Calculated properties

| Compound | Symmetry | System | Method | Remark | Result |
|---|---|---|---|---|---|
| Ti$_2$N | P4$_2$/mnm | vacancy-mediated migration of niobium, substitutional on the Ti site, paired with V_Ti | PBEsol on r2SCAN geometries | not checked against measurements; activation energies built on it missed their lab check | migration barrier in all three dimensions 2.84 eV; peak energy of the highest impurity–vacancy exchange step, measured from the most strongly bound impurity–vacancy pair 2.84 eV |
| reaction AlH3(N(CH3)3)* → AlH2(N(CH3)3)* + H* on Al/Rh-terminated RhAl(110) precovered with 15.8 Rh per nm² | - | slab area 1.01 × 10⁻¹⁴ cm² per cell | optB88-vdW//rev-vdW-DF2 | the same calculation in rev-vdW-DF2 missed its lab check on clean surfaces' barriers; the clean surface's value is doubtful | change in apparent activation energy relative to the clean surface, both measured from the gas phase -0.57 eV |
| one Sr atom on free-standing monolayer InSe with one Se vacancy in the upper face | - | where it lands from above, in a periodic sheet of 63 atoms | HSE06+rVV10 on r2SCAN+rVV10 geometries | - | top filled electronic level, measured from the vacuum level on the side where the atom sits -4.47 eV; absolute LUMO level on the vacuum scale, atom side -3.29 eV |
| unsupported ($\bar{2}$01) nanosheet of 4 cation layers taken from the θ polymorph of Al$_2$O$_3$ (C2/m) | - | Miller indices referred to a 11.8 × 2.9 × 5.6 Å cell, clean surface | r2SCAN on r2SCAN+rVV10 geometries | not checked against measurements | E$_{surf}$ (mean of both faces) 1.46 J m-2 |
| SiO2 on Si0.5Ge0.5(001) strained to Si | - | Si dangling bond (backed by two Si and one Ge, a model of the Pb1 centre) near the interface, 1.0 Å into the Si0.5Ge0.5 from interface 1, total charge -1, reaction: Si-H + H in a bond of the channel → bare Si + H2 | HISS + transition-state theory with a kT/h prefactor | one path at one site in one model; the bonds that change differ from those named; the same calculation in HSE06 missed its lab check | decadic logarithm of the forward rate constant in 1/s, corrected for zero-point energy, at 125 °C -3.8; decadic logarithm of the forward rate constant in 1/s, corrected for zero-point energy, at 400 °C 3.3 |
| Al(CH3)2Cl adsorbed on Al/Ni-terminated NiAl(110) precovered with 2.4 acac per nm² | - | 1.64 nm² cell, acac: acetylacetonate | optB88-vdW//rev-vdW-DF2 | the same calculation in rev-vdW-DF2 missed its lab check on clean surfaces; the clean surface's cell may differ in width | adsorption energy relative to that on the clean surface (positive = destabilized) -0.04 eV |
| WO(C$_2$H$_5$)Cl$_3$* + H* → WOCl$_3$* + C$_2$H$_6$* on W(110) | - | - | harmonic transition-state theory on RPBE//rev-vdW-DF2 | a lower path, on which other bonds change too, may exist; the barrier may be far too high, as the path may not begin at the reactant's lowest pose | base-10 logarithm of the per-site forward rate constant in s⁻¹ at 200 °C and unit coverages -1.0; base-10 logarithm of the per-site forward rate constant in s⁻¹ at 300 °C and unit coverages 1.4; base-10 logarithm of the per-site forward rate constant in s⁻¹ at 400 °C and unit coverages 3.2; log10(k$_{rev}$/s⁻¹) at 300 °C, per site at unit coverages -6.9 |
| ZrO$_2$:(Mg,Nb) in the polar Pca2₁ phase, on 6.25% and 12.5% of cation sites respectively | - | stress-free, one Zr$_{26}$Nb$_4$Mg$_2$O$_{64}$ SQS, monodomain, 1 = long axis, 3 = polarization direction with fluorite as the nonpolar reference | HSE06 | not checked against measurements | piezoelectric strain coefficient d$_{33}$ -1.9 pm/V; piezoelectric strain coefficient d$_{31}$ -10.0 pm/V; piezoelectric strain coefficient d$_{32}$ -2.4 pm/V; piezoelectric strain coefficient d$_{15}$ -6.9 pm/V; piezoelectric strain coefficient d$_{24}$ 8.6 pm/V; film piezoelectric modulus d33,f under substrate clamping, along c -4.41 pm/V |
| Rh(EtCp)(chd) adsorbed on Rh(111) precovered with 5.7 NH per nm² | - | 1.57 nm² cell, chd: 1,3-cyclohexadiene | rev-vdW-DF2 | - | q$_{Bader}$(ads) -0.05 e; adsorbate-induced work function change 0.03 eV; highest harmonic vibrational frequency of the adsorbate 3145 cm^-1 |
| beta-Si$_3$N$_4$ | - | Hf$_{Si}$-Hf$_{Si}$ associate, global-minimum configuration found for each charge state | DD-r2SCAN | not checked against measurements | Ω$_{rel}$ at q = 0 23.4 Å³; rate of change of formation energy with (001) in-plane biaxial tensile strain at charge 0 -458 meV/%; strain sensitivity of the defect formation energy under [100] uniaxial tensile stress, signed minimum over orientations (q = 0) -180 meV/%; strain derivative of the defect formation energy for uniaxial stress along [100] (tensile strain positive), charge state 0, maximum over defect orientations -72 meV/% |
| peroxyacetic acid oxidation of the Ge-Ge bond in Ge(SiH$_3$)$_2$(OH)-GeH$_3$, a cluster model of SiGe, in water | - | 3 extra explicit waters, c(etchant) = 1 mol/L, oxidation in one step | ωB97M-V/C-PCM//B3LYP-D4 | this method missed its lab check | ΔG‡ relative to separated reactants for 2 Ge-O bonds forming, Ge-Ge bond breaking, O-O bond breaking and H transfer, 25 °C 127.4 kJ mol⁻¹ |
| hydrogenated amorphous silicon, with 10% H (modelled as H12Si108) | - | reaction Si-H + HCl → Si-Cl + H2 of one molecule with one Si-H bond, at one 1.5 Å bond picked as typical, with the attacked Si bonded to H at 1.50, Si at 2.38, Si at 2.39 and Si at 2.41 Å, and the leaving H to 1 Si | r2SCAN+rVV10 | barely checked against measurements; a learned potential made the glass; probably about 0.2 eV too low, to judge by coupled cluster on molecules | E$_a$ (from the molecule's lowest state next to the bond) 0.43 eV |
| alpha-cristobalite SiO$_2$ (101) surface carrying 4.9 × 10¹⁴ single silanols/cm² | - | band of the Si-O stretch of OH bonded to Si (mixed with the motion of the slab's own bonds; the higher in wavenumber of 2 such; 2 modes per cell) at the reacting site after the step O-H* + SiMe2(NMe2)2 → O-SiMe(NMe2)2* + CH4, computational cell 1.6 nm² in area | r2SCAN+rVV10 | the product may have lower forms | avg. bond length (stretching bonds) 1.620 Å; Cartesian spring constant between the bonded atoms along the internuclear axis 27.0 eV/Å²; fraction of the band's vibrational character from the assigned motion 69 % |
| HfC | Fm-3m | Ga migration by the vacancy mechanism, on Hf's site, paired with a vacancy of Hf | RPBE on r2SCAN geometries | the same calculation in r2SCAN missed its lab check; a lower resting form isn't counted; a lower path may be missing | diffusion activation energy at constant vacancy concentration 2.71 eV |
| missing O atom with N added, near the boundary of amorphous Al$_2$O$_3$ on amorphous In$_3$GaZn$_2$O$_8$ | - | 0.4 Å from interface 2 on the amorphous Al$_2$O$_3$ side | TASK | one site in one model; includes a wider rearrangement of the stack; an unsure charge correction; the same calculation in HSE06 missed its lab check | +5/+4 CTL referenced to the VBM of amorphous In$_3$GaZn$_2$O$_8$ 0.26 eV |
| Ru(0001)-(2×2)-O (hcp hollow, 1/4 ML) | - | band of the antisymmetric deformation of CH3 bonded to N (mixed with the umbrella of CH3 bonded to N; the higher in wavenumber of 2 such; 16 modes per cell) at the reacting site after the step Hf(NMe2)4 → Hf(NMe2)3* + NMe2*, computational cell 1.0 nm² in area | r2SCAN+rVV10 | not checked against measurements; the product may have lower forms | infrared intensity per cell for polarization perpendicular to the surface 12 km/mol |
| Ge-Ge bond breaking in GeH-Ge by OH⁻ in water, corner site, ten-atom Ge cage with H termination, (111)-face cluster model | - | explicit solvation by 3 extra waters, 1 molar etchant, direct channel, not via an adduct | LC-ωPBE-D3(BJ)/SMD//B3LYP-D4 | this method missed its lab check | Gibbs free energy of association of the separated reactants into the reactant complex at 25 °C 25.1 kJ mol⁻¹; ΔG(separated reactants → intermediate) at 25 °C, with the bond cleaved and a new substituent on the central atom 111.7 kJ mol⁻¹; Gibbs free energy change from the isolated reactants to the second transition state (hydrogen transfer) at 25 °C 139.4 kJ mol⁻¹; Gibbs energy ΔG of the post-reactive complex relative to the reactants at infinite separation (25 °C) 53.8 kJ mol⁻¹ |
| Pb$_2$ZrTiO$_6$ | R3m | Mn$_{Zr}$ defect | r²SCAN | - | manganese Bader net charge at a total defect charge of +3 2.07 e; manganese Bader net charge at a total defect charge of +2 2.06 e; manganese Bader net charge at a total defect charge of 0 1.97 e; manganese Bader net charge at a total defect charge of -1 1.79 e; manganese Bader net charge at a total defect charge of -2 1.53 e |
| a-InGaZnO (In:Ga:Zn = 2:1:2) | - | O atom (bonded to 3 In and 1 Ga; 2.81 Å from the defect) at an O vacancy (charge 0; the missing O was bonded to 2 In, 1 Ga and 1 Zn; nearest metals Zn at 1.5 Å, Ga at 1.6 Å, In at 2.7 Å, In at 2.7 Å and Zn at 3.2 Å) | LAK on r2SCAN geometries | such values missed their lab check; a learned potential made the glass | ¹⁷O C_Q -1.16 MHz |
| intact Ga–O bond near the interface of amorphous SiO$_2$ on a β-Ga$_2$O$_3$($\bar{2}$01) substrate | - | 0.0 Å into the β-Ga2O3 from interface 1, total charge 0, reaction: Ga-O + NH3 → Ga-NH2 + H-O | RPBE + transition-state theory with a kT/h prefactor | one path at one site in one model; not checked against measurements | decadic logarithm of the forward rate constant in 1/s, corrected for zero-point energy, at 125 °C 4.9; decadic logarithm of the forward rate constant in 1/s, corrected for zero-point energy, at 400 °C 8.4; log10 of the ZPE-corrected reverse rate constant in s⁻¹ at 125 °C 4.8; log10 of the ZPE-corrected reverse rate constant in s⁻¹ at 400 °C 8.4 |
| hydroxylated bixbyite In2O3(111), with 3.4 bridging OH per nm² | - | surface O atom (bonded to In, and to Zr of the adsorbate; 0.6 Å above the adsorbate-free surface's top heavy atom) beside the adsorbed product of the step O-H* + ZrCp(NMe2)3 → O-Zr(C5H5)(NMe2)2* + HNMe2, coverage 0.56 per nm² | r2SCAN on r2SCAN+rVV10 geometries | the product may have lower forms | Bader charge on O in the ground state -1.21 e; Q$_{Bader}$ of O (final state, incl. core-hole charge) -0.75 e |
| gaseous BMe(OMe)2 | - | name: dimethoxy(methyl)borane | binary-encounter-Bethe (BEB) theory on Hartree-Fock orbitals with an ωB97M-V threshold | this method missed its lab check | peak electron-impact TICS 12.8 Å² |
| MgO | Fm$\bar{3}$m | Ti$_{Mg}$-B$_{Mg}$ associate, global-minimum configuration found for each charge state | HSE06 | not checked against measurements | (2+/1+) level relative to the valence band maximum 4.89 eV; pressure coefficient of the (+2/+1) charge transition level with respect to the valence band edge 7 meV/GPa; shift per unit pressure of the (+2/+1) trap depth measured from the conduction band edge, E$_C$ − E$_T$ 57 meV/GPa |
| second TS of F⁻-induced Si–N bond scission in aqueous SiF$_3$-N(CH$_3$)SiH$_3$ (a molecular model of SiCN) | - | 3 further explicit waters, etchant at 1 mol/L, associative path; at this point: Si-O forms | ωB97M-V/SMD//B3LYP-D4 | - | Wiberg index of the scissile Si–N bond to the leaving group 0.70; IAO charge on the central Si atom 1.96 e; IAO charge on the leaving N -1.02 e; Wiberg bond index of the forming Si–O bond 0.12 |